DFT results

- cubic diamond (carbon), As_C–Mg_C, charge 0, spin 1/2, about C3v symmetry, nucleus: C with 4 C at 1.54 to 1.57 Å, 3.4 Å from the atom with the most spin, mean of 3 alike: PBEsol on HSE06 geometries isotropic ¹³C hyperfine coupling a 10.7 MHz, axial ¹³C hyperfine coupling b (A∥ = a + 2b) 0.65 MHz, net spin on the atom (in its Voronoi cell) 0.006 electrons
- Ce-doped MgZnO2 (Pmc2₁) with 3.12% of the Zn sites replaced by Ce (6.6×10²⁰ cm⁻³), ordered alloy, periodic array of neutral dopants, at the undoped r2SCAN lattice, no spin-orbit coupling: TASK on r2SCAN geometries (remark: not checked against measurements) shift of the valence band edge on doping (aligned at the host's cores) -0.018 eV, spectral weight kept by the valence band edge 94 %, share of the valence band edge on Ce 0.0 %, spin splitting of the valence band edge (minority minus majority) 0.000 eV, shift of the conduction band edge on doping (aligned at the host's cores) -0.036 eV, spectral weight kept by the conduction band edge 89 %
- Pd monomer at a close-packed step on Al(100): r2SCAN+rVV10 energy at the step's foot relative to the terrace -0.307 eV
- otherwise H-terminated Si(110), band of the antisymmetric C-H stretch of CH3 bonded to Ga (4 modes per cell) at the reacting site after the step Ga(CH3)3(g) → Ga(CH3)2* + CH3* (at two bonded surface atoms (bare Si and bare Si)), 1.3 nm² cell: r2SCAN+rVV10 (remark: the product may have lower forms) mean length of the stretching bonds 1.093 Å, Cartesian force constant between the bond's two atoms (along the bond) 30.4 eV/Å²